Calculated properties

r2SCAN predicts that Fe$_4$CoPt$_3$ (100) (I4/mmm) (3.8 Å thick film) (remark: doubtful) has a spin polarization near the Fermi level of -63.31 %. PBEsol+D3(BJ) gives InGa$_2$As$_2$Sb (100) (Imm2) (8.4 Å thick film) (remark: doubtful: it includes the strain energy of another functional's geometry) a surface energy per unit area of 0.77 J m-2. PBEsol gives Sc$_5$SiTe$_4$ (100) (I4/m) (9.1 Å thick film) a density of states within about 0.2 eV of the Fermi energy of 0.612 states/eV per atom. HSE06+D3(BJ) gives a two-dimensional (2D) nanosheet of TiAsS$_4$ (P2/m) (1-layer-thick film) a density of states within about 0.2 eV of the Fermi energy of 0.217 states/eV per atom. LDA gives PdNiIn$_3$ (11-20) (P-3m1) (4.4 Å thick film) (remark: doubtful: it includes the strain energy of another functional's geometry) a surface energy per unit area of 1.22 J m-2. HISS+SOC predicts that zircon LuVO$_4$ (100) (3.5 Å thick film) (remark: doubtful: it includes the strain energy of another functional's geometry) has a surface energy per unit area of 0.73 J m-2. PBEsol predicts that Cs$_2$Na$_2$LiBr$_5$ (C2/m) has a mean atomic volume of 32.6 Å³ per atom. HSE06 predicts that a neutral hydrogen interstitial defect in W$_2$Mo$_2$STe$_7$ (P1) (24-atom supercell, elemental reference states) (remark: doubtful: it includes the strain energy of another functional's geometry) has a formation energy of 0.82 eV. HSE06 predicts that ZrNbNiP (010) (P2$_1$/m) (5.3 Å thick film) has a calculated energy gap of 0.00 eV. HSE06 predicts that U$_4$B$_3$C$_5$ (Pmm2) has a density of states within about 0.4 eV of the Fermi energy of 0.659 states/eV per atom. HSE06 gives a (10-10)-oriented film of Ti$_3$Nb$_3$GeSi$_2$ (~12 Å thick, indexed on the ordered crystal's axes, outermost Si replaced by Sn) a density of states within about 0.2 eV of the Fermi energy of 0.482 states/eV per atom. LDA predicts that a two-dimensional (2D) nanosheet of Sn$_2$Se$_3$ (P-3m1) (1-layer-thick film) has a density of states within about 0.2 eV of the Fermi energy of 0.402 states/eV per atom.